| Crystal | Space group | Method | Remark | Energy of mixing from ZnN and GaN in the F-43m structure [meV/atom] |
|---|---|---|---|---|
| Ga₃N₄Zn | P4̄3m | RPA@r2SCAN | - | 39.51 |
| GaN₂Zn | P4̄m2 | PET-OMAD-S (machine-learned potential) | doubtful: the cell and its end members may not have kept one structure | 22.25 |